Computed values

HSE06-D3(BJ)//r²SCAN+rVV10 with a CCSD(T) cluster correction gives the etch step (*N)2(*NH)Si(OCH3) + HF(g) + H2O(g) → (*N)2(*NH)SiF + CH3OH(g) + H2O(g) (HF replacing OCH3, with H2O as the proton's relay) on NH$_2$/NH-terminated β-Si$_3$N$_4$(0001) (6.0 NH$_2$/nm², 6.0 NH/nm²) (in-plane cell area of 1.50 nm²) (remark: not checked against measurements) a ΔE$_{ads}$ of the co-adsorbed reactant pair (negative if favorable) of -1.14 eV, a reaction energy from separated reactants to separated products of -0.42 eV, an energy of the adsorbed products relative to the separated reactants of -1.26 eV and a ΔE$_{des}$ for removal of both gas-phase products of 0.84 eV.
HSE06-D3(BJ)//r²SCAN+rVV10 gives the etch step (*Si)2(*SiH)SiH + H2O(g) + H2O(g) → (*Si)2(*SiH)Si(OH) + H2(g) + H2O(g) (H2O replacing H, with a second H2O as the proton's relay) on Si(100)-(2×1) passivated with one H per dimer atom (two per dimer) (cell area 1.18 nm²) (remark: not checked against measurements) a pre-reaction coadsorption energy of both molecules, negative when bound of -0.59 eV, a reaction energy from the separated reactants to the separated products of -0.46 eV, a reaction energy before product desorption, relative to the separated reactants of -0.94 eV and an energy to desorb both gaseous products of 0.48 eV.
r²SCAN+rVV10 predicts that the reaction O-Hf(C5H5)(NMe2)2* + H2O + H2O → O-Hf(C5H5)(NMe2)(OH)* + HNMe2 + H2O (co-reactant's ligand exchange; following O-H* + HfCp(NMe2)3 → O-Hf(C5H5)(NMe2)2* + HNMe2; the grafted Hf is bonded to one O of the surface) on hydroxylated (101) surface of α-cristobalite SiO$_2$, 4.9 OH nm⁻², all single silanols (surface supercell of 1.63 nm²) (remark: not checked against measurements) has an E$_{ads}$ of both co-adsorbed molecules before reaction (negative if bound) of -0.70 eV, a reaction energy from separated reactants to separated products of -0.51 eV, a reaction energy ΔE, separated reactants → separated products, at the most favorable site found of -0.62 eV, a reaction energy ΔE, separated reactants → adsorbed products (before desorption) of -1.49 eV and a ΔE$_{des}$ for release of both gas-phase products of 0.98 eV.
HSE06-D3(BJ)//r²SCAN+rVV10 gives the etch step (*Ge)2(*GeH)GeH + HF(g) + H2O(g) → (*Ge)2(*GeH)GeF + H2(g) + H2O(g) (HF replacing H, with H2O as the proton's relay) on Ge(100)-(2×1), with one H on each dimer atom (1.28 nm² cell) (remark: not checked against measurements) a ΔE$_{ads}$ of the co-adsorbed reactant pair (negative if favorable) of -0.73 eV, a reaction energy from separated reactants to separated products of -0.21 eV, an energy of the adsorbed products relative to the separated reactants of -0.69 eV and a ΔE$_{des}$ for removal of both gas-phase products of 0.48 eV.